{"formula": "one Sn adatom on free-standing monolayer 1T-PtSe2 with one Pt vacancy", "case": "adsorption from the upper side, relaxed", "xc": "r²SCAN+rVV10", "remark": "the atom pulls one of the sheet's from its place", "local magnetic moment on the Sn atom from Hirshfeld partitioning [μB]": 0.00, "net spin moment [μB]": 0.0}